First-principles data

According to r2SCAN+rVV10, a single Ga adatom on Ru(0001), with a full layer of H in fcc hollows (remark: this method missed its lab check on barriers) has an E_a for hopping along the fast-diffusion direction of 0.092 eV. According to RPBE//rev-vdW-DF2, the reaction SiH3CH3* → SiH2CH3* + H* on Ni/Si-terminated NiSi(111) precovered with 5.2 CH3 per nm² (1.16 nm² cell) (remark: not checked against measurements) has a reaction energy at infinite separation of the adsorbed species of 0.59 eV. At the DFT-r2SCAN level, a nearest-neighbor V(Te)–V(Te) pair in zinc-blende CdTe in F-43m, No. 216 (ground-state configuration in each charge state) (remark: not checked against measurements) shows a lowest eigenvalue of the elastic dipole tensor in charge state 0 (positive for lattice expansion) of -12.8 eV, an intermediate eigenvalue of the elastic dipole tensor in charge state 0 (positive for lattice expansion) of -9.4 eV and a maximum eigenvalue of the elastic dipole tensor P_ij for q = 0 (positive = expansive) of -6.8 eV. According to DFT-PBEsol, the band of the antisymmetric Ge-H stretch of GeH3 bonded to Ge (2 modes per cell) at the reacting site after the step Ge2H6(g) → Ge2H5* + H* (at two bonded surface atoms (bare Si and bare Si)) on otherwise H-terminated Si(110) (1.3 nm² per periodic cell) (remark: not checked against measurements; the product may have lower forms) has an I_IR per cell (E ⊥ surface) of 35 km/mol. According to optB88-vdW//rev-vdW-DF2, the reaction Pt(MeCp)(CH3)3(g) + CH3CH2OH(g) → Pt(s) + cyclo[C(CH2)CHCHCHCH](g) + CH3CHO(g) + 3 CH4(g) (remark: this method missed its lab check, putting depositions too far uphill) has an E_elec(products) − E_elec(reactants) of -1.14 eV, a ΔG_rxn (200 °C, each gas at 1 bar) of -3.26 eV, a ΔG_rxn (300 °C, each gas at 1 bar) of -3.64 eV and a ΔG_rxn (400 °C, each gas at 1 bar) of -4.02 eV. According to HSE06 on r2SCAN geometries, an In atom (bonded to 6 O; 3.50 Å from the defect) at interstitial H (charge +1; as a hydroxyl; nearest metals In at 2.5 Å, In at 2.5 Å, In at 2.6 Å, In at 2.9 Å and Ga at 3.0 Å) in amorphous In-Ga-O with In:Ga = 2:1 (remark: such values missed their lab check, which had only other elements; a learned potential made the glass) has a ¹¹⁵In nuclear quadrupole coupling constant (C_Q) of -254 MHz. At the r2SCAN+rVV10//rev-vdW-DF2 level, the reaction Mo(N(CH3)2)4* → Mo(CH3NCH2)(N(CH3)2)3* + H* on Si-terminated tetragonal MoSi2(112) precovered with 4.8 CH3 per nm² (1.65 nm² cell) (remark: the same calculation in rev-vdW-DF2 missed its lab check on clean surfaces' barriers; the barrier may be too high, as the path starts above the reactants' lowest state; the clean surface was searched harder than the layer; it binds differently on the clean surface) shows a ΔΔE_TS (covered − clean, each vs. gas phase) of 3.37 eV. According to B2GP-PLYP-D3(BJ)//ωB97X-D3(BJ), the gas-phase dissociative electron attachment e⁻ + VH(vinyl)3 → V(vinyl)3⁻ (rearranged) + H (remark: not checked against measurements) has a thermodynamic threshold (T = 0 K) of 0.95 eV. According to r2SCAN ΔSCF on r2SCAN+rVV10 geometries, a Cl atom (bonded to B, and to Al of the surface; one of 2 alike) of intact adsorbed BCl3 on clean amorphous Al2O3 surface (areal coverage of 0.90 per square nanometer) (remark: not checked against measurements; one small patch, and a learned potential made the glass; at best metastable, as a reacted form is lower; a bond of the surface opens) has a Cl 2p3/2 core-level shift (CLS) from the line of Cl bound to B in gas-phase BCl3 of -1.34 eV, a Cl 2p3/2 BE shift, initial-state part (reference: Cl bonded to B in gas-phase BCl3) of -0.10 eV and a final-state effect on the Cl 2p3/2 core-electron binding energy shift from Cl bonded to B in gaseous BCl3 of -1.24 eV. According to r2SCAN+rVV10, initially bare GaAs(110), after adsorbing 26.6 O per nm² (1.35 nm² cell) (remark: a rebuilt layer, which a real surface needn't reach) has an average Bader charge before modification on lifted surface As bonded to 3 added O of -0.63 e and a Bader charge after modification (mean), lifted surface As bonded to 3 added O of 1.82 e. At the DFT-PBEsol level, a single Co adatom on the Cu_0.75Au_0.25 top layer of Cu(111) (remark: not checked against measurements; the added element's arrangement is assumed) shows an E_a for hopping along the fast-diffusion direction of 0.318 eV. At the HSE06-D3(BJ)//r2SCAN+rVV10 level, the etch step *AlF + HF(g) → *AlF-F + H (on 1 N) (HF splitting its H-F bond) on AlN(0001), with three F for every four top Al atoms (at a site with one Al that starts bonded to F at 1.67, N at 1.91, N at 1.93 and N at 1.93 Å, 1.00 nm² cell) (remark: one edge is a state of the slab's back; the polar slab has an unscreened field) shows a calculated pre-reaction bandgap of the thin slab with surface states of 3.95 eV, an energy of the highest occupied state of the initial slab, referenced to vacuum of -9.03 eV, a lowest unoccupied level of the slab relative to the vacuum level before reaction of -5.08 eV and a calculated HOMO–LUMO gap of the thin slab with the reaction products adsorbed, including surface states of 3.95 eV. According to DD-PBE0 on HSE06 geometries, a nearest-neighbor C(O)–W(Hf) pair in monoclinic HfO2 in P21/c, No. 14 (charge -1, spin 1/2, on the O site with 4 Hf at a mean 2.20 Å, about C1 symmetry, nucleus: Hf with 7 O at 2.04 to 2.27 Å, 3.43 Å from the atom with the most spin) (remark: hardly checked against measurements for such a metal; the isotropic part lacks core polarization) has a Hf-177 isotropic HFCC of 17.2 MHz and a ¹⁷⁷Hf anisotropic hyperfine parameter b (A∥ = a + 2b) of -0.42 MHz. According to CCSD(T)//ωB97X-D3(BJ), the gas-phase dissociative ionization e⁻ + TiF3(NMe2) → TiF3 + NMe2⁺ (rearranged) + 2 e⁻ (remark: not checked against measurements; some of this molecule's thresholds have a large triples correction) has a thermodynamic threshold (T = 0 K) of 9.12 eV. At the PBE0-D3(BJ)//ωB97X-D3(BJ) level, an intermediate of the gas-phase ligand exchange Co(acac)2 + BCl3 → Co(acac)Cl + BCl2OC(CH3)(CHC(CH3)(O)) (quartet, with both the old and the new bonds; acac: acetylacetonate) (remark: not checked against measurements) shows an enthalpy minus the summed enthalpies of the isolated reactants, all at 298 K of -84.4 kJ mol⁻¹. At the rev-vdW-DF2 level, the reaction Al(CH3)3* → Al(CH3)2* + CH3* on Al-terminated RuAl(100) precovered with 2.5 (EtCp) per nm² (slab cell with a surface area of 1.61 nm²) (remark: this method missed its lab check on clean surfaces' barriers; the layer rearranges into a higher form than its reference, and a lower one may exist; an adsorbed state may be short-lived; the barrier may be far too high, as the path may not begin at the reactant's lowest pose; the saddle has no imaginary mode on a rigid slab; the search may have missed a lower arrangement of the layer) shows a reverse activation energy relative to the separately adsorbed products of 0.32 eV. According to RPBE//r2SCAN+rVV10, the reaction HBr(g) → Br(surface) + 1/2 H2(g) on Br/InP(110) with 4.1 Br atoms nm⁻² adsorbed on the originally clean surface (1.47 nm² slab cell) (remark: r2SCAN+rVV10 missed its lab check on metals; a rebuilt layer, which a real surface needn't reach) has an average reaction energy from zero to this coverage of -0.83 eV. At the DFT-HSE06 level, O vacancy close to the GaN(0001)/Al2SiO5 interface (3.0 Å into the amorphous Al2SiO5 from interface 1, the Ga face, (0001), of GaN against Al2SiO5, total charge +1, reaction: H in the O vacancy → the vacancy + H on a nearby anion) (remark: one path at one site in one model; the products have a lower arrangement; not checked against measurements) shows a back-reaction barrier, E_b,rev of 0.91 eV and a reaction energy of 1.06 eV. At the r2SCAN+rVV10 level, rock-salt MgO:Ga with 4 Ga substituting for Mg and 2 Mg vacancies, 16 formula units (lowest-energy config. found, stress = 0, SG C2/m) (remark: not checked against measurements) shows an average Mg bond length of 2.087 Å, a shortest Mg bond length of 1.968 Å, a CN_eff(Mg) of 5.9, a greatest distance of any Mg atom from its ideal site of 0.13 Å, an average Ga bond length of 1.992 Å and a shortest Ga bond length of 1.858 Å. At the DFT-r2SCAN level, In on Al's site near the interface of Al2O3 on As-terminated In0.5Ga0.5As(001) (d = 0.4 Å from interface 1 (upper As-terminated In0.5Ga0.5As(001)/a-Al2O3 interface) into amorphous Al2O3, coordinated by 4 O) (remark: one site in one model; the glass itself may hold the carrier; includes a wider rearrangement of the stack; not converged with the cell's size; the same calculation in HSE06 missed its lab check) shows an energy of the 0/-2 transition level relative to the valence-band edge of In0.5Ga0.5As of 0.19 eV. According to HSE06 ΔSCF, an N atom (bonded to 4 Ga at 1.87 to 1.97 Å; 3.1 Å from the defect's centre; 1.7 Å into the GaN from the interface at the Ga face (0001) of GaN) at an N vacancy with added F (charge +2; 1.3 Å into the GaN from the interface at the Ga face (0001) of GaN) in a stack of Al2O3 on GaN(0001) (remark: atoms' shifts narrowly missed their lab check; one small model of the interface; the glass has partly ordered) has a N 1s core-level shift relative to the mean binding energy inside defect-free GaN of 0.92 eV. According to optB86b-vdW on r2SCAN geometries, Ni on Si's site in TiSi2 in Cmcm (the lowest of the inequivalent sites) (remark: not checked against measurements) has a defect formation energy of dissolved Ni, chemical potentials fixed by bulk Ni and bulk Si of -0.57 eV. At the DD-PBE0 on HSE06 geometries level, F on O's site next to Sc on Zr's site in monoclinic ZrO2 in P21/c (charge +1, spin 1/2, on the O site with 3 Zr at a mean 2.09 Å, about C1 symmetry, nucleus: Sc with 6 O at 2.08 to 2.22 Å and 1 F at 2.19 Å, part of the defect, 2.16 Å from the atom with the most spin) (remark: transition-metal guests' couplings missed their lab check) shows an a_iso(⁴⁵Sc) of -11.3 MHz and a ⁴⁵Sc dipolar hyperfine coupling constant T (A_∥ = a_iso + 2T) of -0.28 MHz. According to G0W0@ωB97X-D3(BJ)//ωB97X-D3(BJ), gaseous MoO2Cl(OMe) (name: chloro(methoxo)dioxomolybdenum) (remark: not checked against measurements) has a binding energy of occupied level 1, counted from the highest, with levels of like energy grouped of 11.7 eV, a binding energy of occupied level 2, counted from the highest, with levels of like energy grouped of 12.1 eV, a binding energy of occupied level 3, counted from the highest, with levels of like energy grouped of 13.0 eV, a binding energy of occupied level 4, counted from the highest, with levels of like energy grouped of 13.8 eV, a binding energy of occupied level 5, counted from the highest, with levels of like energy grouped of 14.1 eV and a binding energy of occupied level 6, counted from the highest, with levels of like energy grouped of 14.4 eV. At the optB88-vdW//rev-vdW-DF2 level, IrH(PF3)4 adsorbed on Ir(111) precovered with 1.9 PF3 per nm² (1.61 nm² cell) (remark: the same calculation in rev-vdW-DF2 missed its lab check on clean surfaces; an adsorbed state may be short-lived; only a state on top of the layer, and a chemisorbed one may have been missed) shows an E_ads (negative if bound) of -1.09 eV. At the RPBE//rev-vdW-DF2 level, SiHF3* → SiF3* + H* on Rh(100) (remark: it probably has a faster way to split; no saddle was found on the path; the top lies below the separated reactants or products) shows a highest energy on the proposed pathway, relative to the vapour-phase reactant of 0.09 eV. According to HSE06 on r2SCAN+rVV10 geometries, an isolated slab with 6 metal-atom layers built from bulk ferroelectric Pca21 Hf0.5Zr0.5O2 in the (100) orientation (unpassivated surfaces, +3% equibiaxial strain, polar direction c, Hf and Zr ordered in alternate layers) (remark: this method missed its lab check; it may have no barrier to the lower form; only metastable; the k-mesh can miss a band edge) has a depth of the bulk valence band maximum below the vacuum level of the positive polar face of 8.00 eV. At the LC-ωPBE-D3(BJ)/SMD//B3LYP-D4 level, the aqueous cleavage of the B-O bond of B(OH)F-OSi(OH)3 (a cluster model of borosilicate glass) by OH⁻ with N(CH3)4⁺ (3 further explicit waters, etchant at 1 mol/L, its parts already together, an alternative to the lowest path found, associative path) (remark: this method missed its lab check) shows a ΔG‡ at 25 °C (maximum rise in G from the reactants or any prior minimum) of 72.1 kJ mol⁻¹. At the r2SCAN+rVV10 level, the etch step (*Ge)GeCl3 → *GeCl + GeCl2(g) (GeCl2 leaving; once the site has reacted with 2 HCl) on Cl-covered Si0.5Ge0.5(100) surface (2×1, 1 Cl on each dimer atom) (the Ge whose bonds of 2.15 Å and 2.49 Å are severed, initially bonded to Cl (2.15, 2.15, 2.16 Å) and Ge (2.49 Å), simulation cell of 1.22 nm²) (remark: includes the strain of a crowded layer; may include the relief of strain in an etched pit; one random arrangement of the alloy) shows a zero-point contribution to the reaction energy, to separated products of -0.05 eV. At the DFT-HSE06 level, a nearest-neighbor Al(Mg)–N(O) pair in periclase (MgO) (charge +1, spin 1/2, about C2v symmetry, nucleus: Mg with 5 O at 2.10 to 2.11 Å and 1 N at 2.24 Å, 2.24 Å from the atom with the most spin) shows a ²⁵Mg quadrupolar coupling constant C_Q of 0.90 MHz, a net spin within the atom's Voronoi cell of -0.003 electrons, a s-orbital spin population in the atom's PAW sphere of -0.001 electrons and a p-orbital spin population in the atom's PAW sphere of -0.001 electrons. According to DD-r2SCAN, F(O) in sinoite (Si2N2O) (spin-polarized, total moment 0 μB at charge state +1 and 1 μB at charge state 0) (remark: one charge is never the lowest (negative U); such values missed their lab check) has an E_abs for electron photoemission to the conduction band from q = 0 (vertical) of 5.48 eV and a vertical emission energy for radiative hole capture at charge state 0 of 2.56 eV. According to DFT-r2SCAN, an O atom (neighbours Ga at 1.79 Å (which has 3 O), Ga at 1.92 Å (5 O), Ga at 2.02 Å (5 O); 3.16 Å from the defect) at an O vacancy with one H 2.2 Å away (charge 0; as H on metal; the missing O was bonded to 2 Ga and 1 Zn; the metals nearest to the vacant site are Ga at 1.8 Å, Ga at 2.0 Å, Zn at 2.4 Å, Ga at 3.1 Å and Ga at 3.1 Å) in amorphous Ga-Zn-O with Ga:Zn = 5:1 (remark: not checked against measurements; a learned potential made the glass; this form is never the stable one in HSE06) has a contact hyperfine parameter for O-17 of -34.9 MHz, a principal ¹⁷O HFCC (smallest in magnitude) of -17.5 MHz, an oxygen-17 principal hyperfine parameter A of intermediate magnitude of -18.1 MHz and a ¹⁷O hyperfine principal value (largest in magnitude) of -69.2 MHz.